Calculated properties

TASK on r2SCAN+rVV10 geometries run on MoTe2 (2H polytype, P63/mmc) containing 5.4×10²⁰ Ru atoms per cm³ on 4.17% of its Mo lattice sites, bulk layered crystal, periodic array of neutral dopants, at the undoped r2SCAN+rVV10 lattice, site symmetry mm2, no spin-orbit coupling (remark: not checked against measurements; another form is close in energy, and other methods may prefer it) finished: fourth-lowest split CBM level, shift on doping = 0.129 eV, spectral weight of the 4th-lowest sublevel of the split conduction band minimum = 22 %